Within DD-RSH-CAM, an interstitial P atom in rhombohedral Bi2Te3 (space group R-3m, #166) is found to have a distance from the P atom to its nearest neighbour, Te (charge +3) of 2.57 Å and a distance from the P atom to its nearest neighbour, Te (charge -1) of 2.42 Å. Interstitial P in BiSbTe3 (space group P2/m) (an ordered alloy) was studied in DD-RSH-CAM, where its distance from the P atom to its nearest neighbour, Te (charge +3) equals 2.52 Å and its distance from the P atom to its nearest neighbour, Te (charge -1) equals 2.47 Å.